Calculated properties

formula	system	theory	remark	result
methylated amorphous SiO2 (a model of SiOCH), with 2.8 Si-CH3 and 1.4 OH per nm²	reaction Si(nBu)(OH)3 → C4H11O3Si* + H* (by O-H scission, opening one of the surface's Si-O bonds; Si(nBu)(OH)3 = butyltrihydroxysilane), 1.45 nm² cell	optB88-vdW//r²SCAN+rVV10	r2SCAN+rVV10 missed its lab check on barriers; one patch of a glass that a learned potential made; the slab may have a lower form	activation barrier from the adsorbed state 1.02 eV; ΔE_TS (vs. separated reactants) -0.35 eV
clean Si(111)-2×2 with adatoms	reaction GeH4(g) → GeH3* + H* (dissociative adsorption; GeH3 goes to the Si adatom and H to the Si rest atom) at an adatom and the nearest rest atom (bare Si and bare Si), 1.54 nm² cell	HSE06-D3(BJ)//r²SCAN+rVV10	r2SCAN+rVV10 missed its lab check on barriers	activation energy from the adsorbed state 0.89 eV; relative energy of the transition state (zero = separated reactants) 0.50 eV; backward reaction barrier 2.61 eV; energetic span δE, max(E_j − E_i) with state j after state i 0.89 eV
TiN(100) (clean surface)	reaction Mo(NtBu)2(NMe2)2 → Mo(NtBu)2(NMe2)* + NMe2* (Mo(NtBu)2(NMe2)2 = bis(tert-butylimido)bis(dimethylamido)molybdenum) at a full inhibitor layer of acetic acid (bound by AcOH → C2H3O2* + ½ H2; 5.6 per nm²), in-plane cell area 1.78 nm²	r²SCAN+rVV10	not checked against measurements; a higher saddle may lie on the way; a surface atom is drawn up, over an unknown barrier; from a constrained structure, not a true saddle; its electronic state is in doubt; the inhibitors move aside, over an unknown barrier	activation barrier from the adsorbed state 3.55 eV
amorphous Al2O3 with 7.2 OH per nm²	reaction O-H* + HfCpCl3 → O-Hf(C5H5)Cl2* + HCl (HfCpCl3 = trichloro(cyclopentadienyl)hafnium), 1.11 nm² cell	r²SCAN+rVV10	this method missed its lab check on barriers; a higher saddle may lie on the way; a lower path may exist; includes a surface proton's move; one patch of a glass that a learned potential made; other bonds change too; the slab has a lower form	activation barrier from the adsorbed state 0.95 eV
hydroxylated m-ZrO₂(1̄11) with 4.5 bridging OH/nm²	reaction C3H9Si* + H2O → C3H10OSi + H* at a full inhibitor layer of (dimethylamino)trimethylsilane (bound by SiMe3(NMe2) + H* → SiC3H9* + C2H7N; 3.0 per nm²), in-plane cell area 1.33 nm²	HSE06-D3(BJ)//r²SCAN+rVV10	r2SCAN+rVV10 missed its lab check on layers' densities and losses; a lower path may exist	activation barrier from the adsorbed state 1.25 eV; ΔE_TS (vs. separated reactants) 0.51 eV
monoclinic HfO₂(1̄11) with hydroxyl coverages of 2.3 OH/nm² (terminal) and 2.3 OH/nm² (bridging)	reaction O-H* + SiMe3(OMe) → O-SiMe3* + MeOH (first ligand exchange), in-plane supercell area 1.31 nm²	RPBE//r²SCAN+rVV10	r2SCAN+rVV10 missed its lab check on barriers; the barrier may be largely the molecule's release from another site; the saddle covers only part of the step	activation energy from the adsorbed state 1.14 eV; relative energy of the transition state (zero = separated reactants) 1.45 eV; activation energy of the reverse reaction starting from the adsorbed products 1.40 eV; max(E_j − E_i) over all states i and later states j of the reaction path, including the desorbed state 1.45 eV
bare Cu(111)	reaction C5H9O2* + H2O → tBuCOOH + OH* at a full inhibitor layer of pivalic acid (bound by tBuCOOH → C5H9O2* + ½ H2; 3.4 per nm²), 1.48 nm² cell	rev-vdW-DF2//r²SCAN+rVV10	r2SCAN+rVV10 missed its lab check on layers' densities and losses; a higher saddle may lie on the way	activation barrier from the adsorbed state 0.76 eV; ΔE_TS (vs. separated reactants) -0.22 eV
clean β-Si₃N₄(0001) surface	etch step CF3I(g) → CF2 (on 1 N) + F (on 1 Si) + I (on 1 Si) (CF3I breaking its C-I bond), A_cell = 1.50 nm²	rev-vdW-DF2//r²SCAN+rVV10	not checked against measurements; the surface is metastable, as it has a lower form	activation energy from the adsorbed state 1.40 eV; transition state energy E_TS referenced to the free reactants 0.21 eV; ΔE‡_rev 4.94 eV